{"formula": "Cl at the coincidence interface of Ir(111) with Si-terminated 3C-SiC(111)", "case": "one solute atom per 0.77 nm², matched at 4:3 surface cells, rotated by 30°, SiC strained by 1.9% and 1.9%", "xc": "DFT (r2SCAN)", "remark": "this method missed its lab check; an idealized interface, with no sites tried inside the SiC; the conductor would break within itself first; includes a transfer of charge that parted faces wouldn't have", "Rice-Wang strengthening energy per solute atom (positive = strengthening, negative = embrittling), solute remaining on the SiC surface [eV]": -5.81, "W_sep(segregated) − W_sep(clean) per unit area, solute on the SiC fracture surface [J m-2]": -1.21}
{"formula": "C54 TiSi2 with Mg substituted on Ti sites at the (011) twin boundary", "case": "A = 1.13 nm² per solute, unit cell set with c > b > a", "xc": "DFT (PBEsol)", "remark": "not checked against measurements; the fracture surfaces are metastable", "Rice-Wang embrittlement energy per solute atom, signed negative for embrittlers and positive for cohesion enhancers, solute at its lowest-energy site on either fracture surface [eV]": -2.01}
{"formula": "interstitial N at the coincidence interface of C54 TiSi2(001) with two sheets of graphene", "case": "one solute atom per 0.59 nm², matched at 1:4 surface cells, rotated by 0.1°, graphene strained by -2.8% and -3.4%, with a the shortest axis and c the longest", "xc": "RPBE+D4", "remark": "the same calculation in r2SCAN missed its lab check; an idealized interface, with no sites tried inside the graphene", "Rice-Wang work-of-separation change ΔW_sep per segregated atom ending up on the exposed graphene (positive if strengthening) [eV]": 5.41}
{"formula": "Ag at the Σ13 (431)[-111] symmetric tilt grain boundary in fcc Cu", "case": "solute coverage of one atom per 0.98 nm²", "xc": "DFT (r2SCAN)", "remark": "only its sign was checked against measurements", "solute-induced change in the work of separation per solute atom in the Rice-Wang model, solute staying where cleavage leaves it (negative = embrittling) [eV]": 0.06, "segregation-induced change in ideal work of fracture per unit area, solute staying at its as-cleaved site [J m-2]": 0.01}
{"formula": "O at the coherent Cu(111)/bilayer h-BN interface", "case": "area per solute 0.66 nm², supercell with 1:1 surface cells, rotation angle 0°, in-plane strains in BN of 0.7% and 0.7%", "xc": "RPBE+D4", "remark": "the same calculation in r2SCAN missed its lab check; an idealized interface, with no sites tried inside the BN", "solute-induced change in the work of separation per solute atom in the Rice-Wang model, solute on the Cu side after fracture (negative = embrittling) [eV]": 0.15}
{"formula": "S at the coincidence interface of Rh(111) with Si-terminated 3C-SiC(111)", "case": "one solute atom per 0.75 nm², matched at 4:3 surface cells, rotated by 30°, SiC strained by 0.7% and 0.7%", "xc": "RPBE", "remark": "the same calculation in r2SCAN missed its lab check; an idealized interface, with no sites tried inside the SiC; the conductor would break within itself first", "solute-induced change in the work of separation per solute atom in the Rice-Wang model, solute on the Rh side after fracture (negative = embrittling) [eV]": -2.69}
{"formula": "thorium at the coherent heterophase boundary joining the (111) plane of iridium to the (0001) plane of ruthenium", "case": "Γ = 1/0.77 atoms/nm², 1:1 interface supercell, twisted by 0°, Ru lattice strained 0.5% and 0.5%", "xc": "RPBE", "remark": "the same calculation in r2SCAN missed its lab check; an idealized interface, with no sites tried inside the Ru; the conductor would break within itself first", "solute-induced change in the work of separation per solute atom in the Rice-Wang model, solute on the Ru side after fracture (negative = embrittling) [eV]": -2.20}
{"formula": "Pb impurity at the Σ5 (310)[001] symmetric tilt grain boundary in face-centered cubic Au", "case": "solute coverage of one atom per 0.54 nm²", "xc": "DFT (PBEsol)", "remark": "only its sign in r2SCAN was checked against measurements", "Rice-Wang embrittlement energy per solute atom, signed negative for embrittlers and positive for cohesion enhancers, solute at its lowest-energy site on either fracture surface [eV]": -0.66}
{"formula": "Al impurity at the Σ5 (210)[001] symmetric tilt grain boundary in face-centered cubic Rh", "case": "solute coverage of one atom per 0.81 nm²", "xc": "RPBE", "remark": "only its sign in r2SCAN was checked against measurements", "Rice-Wang embrittlement energy per solute atom, signed negative for embrittlers and positive for cohesion enhancers, solute at its lowest-energy site on either fracture surface [eV]": 0.02}
{"formula": "Al on an interfacial Si site (coincidence interface, Si-terminated CoSi2(111) / β-Si3N4(0001))", "case": "area per solute 0.49 nm², supercell with 4:1 surface cells, rotation angle 0°, in-plane strains in Si3N4 of -1.2% and -1.2%", "xc": "RPBE", "remark": "the same calculation in r2SCAN missed its lab check; an idealized interface, with no sites tried inside the Si3N4; the fracture surfaces are metastable", "Rice-Wang strengthening energy per solute atom (positive = strengthening, negative = embrittling), solute remaining on the CoSi2 surface [eV]": 0.21}
{"formula": "S substituting for Co at the coincidence interface of Si-terminated CoSi2(111) with bcc Ta(110)", "case": "one solute atom per 1.22 nm², matched at 5:8 surface cells, rotated by 24.7°, Ta strained by 0.5% and -1.5%", "xc": "RPBE", "remark": "the same calculation in r2SCAN missed its lab check; an idealized interface, with no sites tried inside the Ta; the conductor would break within itself first", "solute-induced change in the work of separation per solute atom in the Rice-Wang model, solute on the Ta side after fracture (negative = embrittling) [eV]": -3.47}
{"formula": "P substituting for Al at the coincidence interface of Al3Sc(111) with Ru(0001)", "case": "one solute atom per 0.87 nm², matched at 3:13 surface cells, rotated by 16.1°, Ru strained by 2.7% and 2.7%", "xc": "RPBE", "remark": "the same calculation in r2SCAN missed its lab check; an idealized interface, with no sites tried inside the Ru; the conductor would break within itself first", "solute-induced change in the work of separation per solute atom in the Rice-Wang model, solute on the Ru side after fracture (negative = embrittling) [eV]": -0.65}